α-cristobalite SiO2 (101) with silanol number α_OH = 4.9 nm⁻² (single silanols), C atom (in C8H21HfN2S; bonded to 2 H, N and C; one of 4 alike) of the adsorbed product of the step O-Hf(NEt2)3* + H2S → O-Hf(NEt2)2(SH)* + HNEt2 (earlier: Hf(NEt2)4 binds at O-H and loses NEt2 as HNEt2), coverage 0.61 × 10¹⁴ cm⁻² by r²SCAN ΔSCF on r²SCAN+rVV10 geometries (remark: its lab check passed, but had no case like this; the product may have lower forms) → binding energy E_b of the carbon 1s level with respect to the vacuum level of the surface without adsorbates (calibrated to one measured line) 290.49 eV
hydroxylated (0001) surface of wurtzite ZnO with 5.6 bridging OH groups per nm², C atom (in C6H15InN; bonded to 2 H and 2 C) of the adsorbed product of the step O-H* + InMe2(dmp) → O-InMe(dmp)* + CH4 (dmp = 3-dimethylaminopropyl), coverage 0.92 × 10¹⁴ cm⁻² by r²SCAN ΔSCF on r²SCAN+rVV10 geometries (remark: its lab check passed, but had no case like this; the slab has an unscreened polarization field; the slab's own field lowers the top's lines by roughly 0.2 eV against the substrate's; the product may have lower forms) → binding energy E_b of the carbon 1s level with respect to the vacuum level of the surface without adsorbates (calibrated to one measured line) 288.33 eV